r2SCAN + a Boltzmann size-effect model predicts that SrPd₅ in P6/mmm ((112̄0) surface orientation, [0001] transport direction, no grain boundaries, purely diffuse surface scattering) (remark: not checked against measurements; its bulk resistivity comes from a calculation that missed its lab check) has a square-wire resistivity at 295 K (5 nm wide) of 26.3 μΩ cm, a square-wire resistivity at 295 K (10 nm wide) of 21.9 μΩ cm and a square-wire resistivity at 295 K (20 nm wide) of 19.5 μΩ cm.